Simulation summary

Task: estimate the r²SCAN + SOC + Boltzmann transport result for Mg2Rh in I4/mmm (remark: the same calculation in r2SCAN missed its lab check).
Answer: phonon-limited electrical resistivity along a at 295 K 6.90 micro-ohm cm, electron-phonon resistivity at 295 K along [001] 4.90 micro-ohm cm and ρph,avg at 295 K (average over directions) 6.08 micro-ohm cm

Task: estimate the PBEsol + Boltzmann transport result for fcc elemental rhodium.
Answer: phonon-limited electrical resistivity at 295 K 4.10 micro-ohm cm, phonon-limited electrical resistivity at 373 K 5.33 micro-ohm cm and phonon-limited electrical resistivity at 673 K 9.98 micro-ohm cm